Ta5Rh4Co (P4/mmm); PET-OMat-S (machine-learned potential); VRH shear modulus G 66.44 GPa; Young's modulus E in the Hill approximation 181.3 GPa; C11 323.1 GPa; C12 144.6 GPa; C13 184.3 GPa; C33 335.3 GPa
Ca₂Ru₂Zn (Immm, no. 71); DFT (PBEsol); calculated bandgap 0.00 eV
CaAuHg₃ (I4mm, no. 107); DFT (PBEsol) (remark: without LO-TO splitting); highest optical phonon frequency at Γ 143 cm^-1
Cd₄Te₃Se (P4̄3m, no. 215), ε_biax = +1.6% in the (001) plane; B3LYP; calculated bandgap 1.55 eV
VCu (P4/mmm, no. 123); PET-OMat-S (machine-learned potential); formation energy from the elements 0.12 eV per atom
Co₃NiCu₂ (P4mm, no. 99), ε_biax = +1% in the (001) plane; PBEsol+SOC; average DOS within approximately ±0.2 eV of the Fermi level 0.969 states/eV per atom; highest spin magnetic moment among all atomic sites 1.610 Bohr magnetons; maximum on-site orbital magnetic moment (absolute value) 0.081 Bohr magnetons
Pd₂Ni₂SnGe (C2/m, no. 12); SevenNet-0 (machine-learned potential) (remark: without LO-TO splitting); highest optical phonon frequency at Γ 247 cm^-1
IrCoZn₂ (P4/mmm, no. 123); DFT (r2SCAN); net magnetic moment μ 0.35 μ_B/atom
Nb₃MoRu₂ (P4/mmm, no. 123), uniaxially strained by +1.5% along [001]; DFT (r2SCAN); E_strained − E_unstrained 3.020 meV atom⁻¹; longitudinal stress in uniaxial tension (+) or compression (−) 4.347 GPa
SbOBr (P4/nmm, no. 129), ε_biax = +1.5% in the (001) plane; LDA (VWN); directionally averaged hole effective mass (harmonic mean) 0.787 m0
Mo₆CoMn₂Ni₃ (P4mm, no. 99); PET-OMat-S (machine-learned potential); C44 90.69 GPa; VRH Poisson's ratio 0.374; longitudinal acoustic velocity (polycrystalline average) 5.439 km/s; transverse acoustic velocity v_T in polycrystalline form 2.438 km/s; θ_D from the mean sound velocity 345.2 K
HgCd3S3Te (R3m); PET-OMat-S (machine-learned potential); C44 14.20 GPa; VRH Poisson's ratio 0.346; longitudinal acoustic velocity (polycrystalline average) 3.484 km/s; transverse acoustic velocity v_T in polycrystalline form 1.690 km/s; θ_D from the mean sound velocity 184.8 K